Calculated properties

amorphous InGaZnO4 quenched at 270 K/ps, O atom (neighbours Zn at 1.88 Å (which has 4 O), In at 2.15 Å (5 O), In at 2.21 Å (6 O), In at 2.49 Å (6 O)), melt-quench model no. 4, without defects, 1 eV smearing, energy calibration from the experimental ZnO peak position by r2SCAN with a full core hole (remark: such values missed their lab check; a learned potential made the glass) -> O K-edge XANES onset energy at σ = 0.25 Mb 531.75 eV, spectral centroid E_c of the oxygen K-edge absorption in the range 528 to 548 eV 538.06 eV, 1st peak energy in O K-XANES (of 4 peaks) 533.3 eV, O K-edge XAS peak position (peak 2 of 4) 536.2 eV, oxygen K-edge NEXAFS peak position (3rd peak out of 4) 538.9 eV, O K-edge NEXAFS peak position (4th of 4) 543.5 eV